Simulation summary

With r2SCAN+rVV10 with HSE06 band edges, we obtain for Si_{i} in hexagonal cadmium selenide (remark: a lower state may be missing; the guest may have taken a host atom's site; an unsure finite-size correction) a ZPL (h⁺ capture at q = +3) of 0.79 eV and a relaxation energy for hole capture in charge state +3 of 1.62 eV.

With RPBE, we obtain for SiC (P63mc) (4H polytype, in compression along [2-1-10], other stresses relaxed) a compressive Cauchy stress at a compressive strain of 12% of 74.4 GPa, a compressive Cauchy stress at a compressive strain of 14% of 91.7 GPa and a compressive Cauchy stress at a compressive strain of 16% of 109.4 GPa.